Calculations on KNa3Br4 in Cmmm with r2SCAN+rVV10 yield an E(VB) − E(VB−1) of 0.00 eV.

With r2SCAN+rVV10, we obtain for SrCuPS4 in I-4 an E(VB) − E(VB−1) of 0.44 eV.

With r2SCAN+rVV10, we obtain for DyKCs2Cl6 in Fm-3m, no. 225 an E(VB) − E(VB−1) of 0.00 eV.

With r²SCAN, we obtain for PtTlF6 in R-3, no. 148 an E(VB) − E(VB−1) of 0.38 eV.

Calculations on cesium fluorochromate in Cc, no. 9 with r²SCAN yield an E(VB) − E(VB−1) of 0.00 eV.

Calculations on Nd2O3 in P-3m1 with r²SCAN yield an E(VB) − E(VB−1) of 0.22 eV.

Calculations on RbLi2O3H3 in P2_1/m, no. 11 with r²SCAN yield an E(VB) − E(VB−1) of 0.00 eV.

With r2SCAN+rVV10, we obtain for TlK3Cs2Br6 in C2/m, no. 12 an E(VB) − E(VB−1) of 0.50 eV.

With r²SCAN, we obtain for SnKCsO3 in C2/c, no. 15 an E(VB) − E(VB−1) of 0.00 eV.

Calculations on Li3InB2O6 in P2_1/c, no. 14 with r²SCAN yield an E(VB) − E(VB−1) of 0.00 eV.

With r2SCAN+rVV10, we obtain for AlAsS4 in I-4 an E(VB) − E(VB−1) of 0.25 eV.

With r²SCAN, we obtain for BiAgGe2O6 in C2/c, no. 15 an E(VB) − E(VB−1) of 0.13 eV.